According to r2SCAN+rVV10, Si substituting for B in RaB2PbO6 in R-3 (1 in 8) has a net spin moment of the cell of 1 μB and a largest spin moment on one atom of 0.162 μB.

According to GGA-PBEsol, a HoNiGe<sub>2</sub>(001) slab in Cmcm (4.1 Å thick film) has a magnetic moment of 0.9 μB per atom.

At the PET-OMat-S (machine-learned potential) level, a neutral Rh vacancy in RuRh3 in Pm-3m (32-atom cell, Rh-rich) shows a formation energy of 2.3 eV.

According to HSE, In2CrAlO6 in R3 has a calculated band gap of 3.3 eV.

According to GGA-PBEsol, Cd<sub>3</sub>ZnSSe<sub>3</sub> in Amm2 has a formation energy of -0.6 eV per atom.

At the GGA-PBEsol level, a Ta<sub>3</sub>Ni<sub>4</sub>(100) slab in I4/mmm (6.3 Å thick film) shows a surface energy of 3.2 J/m².

According to r²SCAN, PtNi<sub>8</sub> in I4/mmm has a magnetic moment of 0.7 μB per atom.

According to PET-OMat-S (machine-learned potential), a Ta<sub>2</sub>WO<sub>6</sub>(001) slab in P4<sub>2</sub>/mnm (4.2 Å thick film) has a surface energy of 1.8 J/m².

At the HISS level, a (0001) film of Rh2Pd3 (about 11 Å thick ({111} on the underlying cubic axes), with Cu for the outermost Rh) shows a density of states within about 0.2 eV of the Fermi level of 0.759 states/eV per atom.

At the GGA-PBEsol level, a (11-20) film of FrCrSe2 (about 8 Å thick (on the ordered crystal's own axes), with Cs for the outermost Fr) shows an ionization energy of 2.9 eV.

According to PBEsol+DMFT, a (001) film of FeAs (about 9 Å thick, with P for the outermost As) has a largest lasting moment of a d shell in the paramagnet of 1.352 μB, a largest instantaneous moment of a d shell of 2.069 μB and a mass enhancement of the quasiparticles of 2.225.

At the r²SCAN level, HfZr5NbN7 in R3m shows a density of states within about 0.4 eV of the Fermi level of 0.328 states/eV per atom.

According to OFR2, Al<sub>Ag</sub><sup>×</sup> in NiAgCu<sub>4</sub>Al<sub>2</sub> in R3m (32-atom host supercell, chemical potentials taken from the elemental phases) (remark: doubtful: it includes the strain energy of another functional's geometry) has a formation energy of -0.6 eV.

At the GGA-PBEsol level, the (10-10) surface of CaPt2 in P63/mmc (4.6 Å film) shows a density of states within about 0.2 eV of the Fermi level of 0.957 states/eV per atom.

According to PET-OMAD-S (machine-learned potential), YSc<sub>2</sub>N<sub>3</sub> in Pmmn has a volume of 12 Å³ per atom.

At the r²SCAN level, Ni<sub>Au</sub> in L11-ordered AuCu (1 out of 16) shows a density of states within about 0.4 eV of the Fermi level of 0.320 states/eV per atom.